DFT results

rev-vdW-DF2 predicts that (C2H6SBr)2(TeBr6) (#2) has a magnetic moment per atom of 0.00 μB/atom.